Computed values

LAK gives CoPd2IrGe8 in C2, #5 (at 3 gigapascals) a theoretical E_gap of 0.00 eV.

r²SCAN gives ordered Mg1.5Zn0.5Au in Cmmm, #65 (ε_[010] = -1%, uniaxial) a unit cell dimension a of 4.475 Å, a unit-cell edge length b of 13.38 Å, a c lattice constant of 3.455 Å, a ρ of 8.546 g/cm3, a mean distance to the closest neighbouring atom of 2.798 Å and a smallest first-neighbour distance of gold of 2.767 Å.

DFT-LDA gives Ga3Al5As3Sb5 in R3m, #160 (remark: doubtful: it includes the strain energy of another functional's geometry) a formation energy per atom of -0.22 eV atom⁻¹.

GGA-PBEsol gives La4Ag3Li in Pmm2 (remark: doubtful: it relaxed to a cell whose proportions differ from the given one's by over 8%) an atomic volume of 27.1 Å³/atom.

WC predicts that Ag2HgPbS2Te2 in Aem2, #39 (remark: doubtful: it includes the strain energy of another functional's geometry) has a formation energy per atom of -0.06 eV atom⁻¹.

PET-OMat-S (machine-learned potential) gives Nb4Ta3Mo2 in P-3m1, #164 (at 6 gigapascals) an atomic volume of 17.1 Å³/atom.

HSE predicts that Y2Ni4In3 in P-3m1, #164 has a theoretical E_gap of 0.00 eV.

r2SCAN+D3(BJ) predicts that C10H8Br2Fe in P21, #4 (at 4 gigapascals) has a lowest optical phonon frequency at Γ (imaginary shown as negative) of 50.47 cm⁻¹.

When CBr4 (monoclinic, C2/c) is measured, the refractive index is 1.713 (at 589 nm, middle principal value). rVV10 predicts that CBr4 in I-42m, #121 has a strong-absorption onset (α = 10 μm⁻¹) of 3.280 eV, a reflectance R at λ = 589 nm of 14.95 %, a n(589 nm) of 2.261, an optical constant k at λ = 589 nm of 0.000, a n(193 nm) of 1.595 and an optical constant k at λ = 193 nm of 0.583.

HISS+SOC gives RhAl in P213, #198 an atomic volume of 13.5 Å³/atom.

r2SCAN+D4 gives MgZnSiAl2 in I4mm, #107 (ε_[110] = +1%, uniaxial) a DOS near EF (about ±0.2 eV) of 0.291 states/eV per atom, an E(ε) − E(0) of 0.342 meV per atom and a tension-positive uniaxial stress of 0.690 GPa.

HSE predicts that Ta2Nb2CN in P3m1, #156 (remark: doubtful: it includes the strain energy of another functional's geometry) has a formation energy per atom of -0.85 eV atom⁻¹.

PET-OMAD-S (machine-learned potential) predicts that CdZn2BiSb in P-3m1 (-0.5% biaxial strain in the (0001) plane) has an atomic volume of 24.2 Å³/atom.

MACE-MPA-0 (machine-learned potential) gives Ir5NiSe8 in F-43m, #216 a B0 of 116 GPa.

HSE predicts that SrGaTaS5 in C2/c, #15 has a theoretical E_gap of 0.84 eV.

LAK predicts that Ni8AgAu3 in P-6m2 (remark: doubtful: it includes the strain energy of another functional's geometry) has a formation energy per atom of 0.31 eV atom⁻¹.